Computed values

Q: What does rev-vdW-DF2//r2SCAN+rVV10 give for (1-ethyl-1,4-cyclohexadiene)(ethylbenzene)ruthenium adsorbed on Si(100)-(2×1), with one H on each dimer atom (1.18 nm² cell) (remark: not checked against measurements)?
A: The adsorption energy for molecular (undissociated) adsorption, negative if favorable is -0.62 eV.